Simulation summary

Mn2FeAl [Fm-3m] was studied in DFT-LDA (remark: not the ground state), where its magnetic moment equals 1.7 μB/atom.
Within rev-vdW-DF2, As$_{2}$S$_{2}$O [C2] (remark: doubtful) is found to have an electron effective mass of 0.40 m_e.
Se replacing P (Se$_{\mathrm{P}}$) (next to 1 B) in Al$_{2}$BP$_{2}$As [P3m1] (1 of 18 replaced) was studied in HSE06 hybrid DFT (remark: doubtful: it includes the strain energy of another functional's geometry), where its substitution energy equals 1.0 eV.
Within PET-OMat-S (machine-learned potential), the (100) facet of ZrTi$_{2}$C$_{3}$ [I4/mmm] (thickness t = 9.4 Å) is found to have a surface energy of 2.9 J/m2.
Within HSE06 hybrid DFT, SrLaNiO$_{4}$ [Cmcm] is found to have a density of states within about 0.4 eV of the Fermi level of 0.078 states/eV per atom.
BaAl$_{2}$Te$_{4}$ [P4/nbm] was studied in HSE06 hybrid DFT, where its formation energy equals -1.1 eV/atom.
Within DFT-LDA, a neutral vacancy on the Al sublattice (V$_{\mathrm{Al}}$) (site 1 of 3) in InAl$_{3}$PAs$_{3}$ [P3m1] (32-atom simulation cell) (remark: doubtful: the moment doesn't fit the electron count, so bands are partly filled on this k-mesh) is found to have a calculated widest gap near the Fermi level of 0.922 eV and a calculated gap between filled and empty levels of 0.000 eV.
Hg replacing In (Hg$_{\mathrm{In}}$) (site 1 of 3) in In$_{6}$GaSb$_{7}$ [C2/m] (1 of 18 replaced) was studied in DFT (PBEsol), where its substitution energy equals 0.2 eV.